DFT results

Ti6Ge2Sb (P-62m)
functional: r²SCAN
Ti–Ge nearest-neighbor distance: 2.58 Å
Ti–Sb nearest-neighbor distance: 2.64 Å

aluminum telluride (Al2Te5) (No. 36)
functional: r2SCAN+rVV10
Al–Te nearest-neighbor distance: 2.57 Å
Te–Te nearest-neighbor distance: 3.01 Å

Np2ClF6 (No. 71)
functional: r2SCAN+U
Np–F nearest-neighbor distance: 2.30 Å
Np–Cl nearest-neighbor distance: 2.74 Å

Ag2Nb2P6O21 (No. 176)
functional: r²SCAN
P–O nearest-neighbor distance: 1.47 Å
Nb–O nearest-neighbor distance: 1.97 Å
Ag–O nearest-neighbor distance: 2.42 Å

zirconium tin antimonide (Zr10Sn3Sb3) (No. 189)
functional: r²SCAN
Zr–Zr nearest-neighbor distance: 2.88 Å
Zr–Sn nearest-neighbor distance: 2.90 Å
Zr–Sb nearest-neighbor distance: 2.91 Å

Ce-Pt-Zn compound CePt2Zn (No. 194)
functional: r²SCAN
Pt–Zn nearest-neighbor distance: 2.64 Å
Ce–Pt nearest-neighbor distance: 3.00 Å

Y-Pt-Al compound YPtAl5 (No. 123)
functional: r²SCAN
Pt–Al nearest-neighbor distance: 2.56 Å
Al–Al nearest-neighbor distance: 2.76 Å
Y–Al nearest-neighbor distance: 2.98 Å

Y-Mg-Ag compound YMgAg (No. 62)
functional: r²SCAN
Mg–Ag nearest-neighbor distance: 2.79 Å
Y–Ag nearest-neighbor distance: 2.99 Å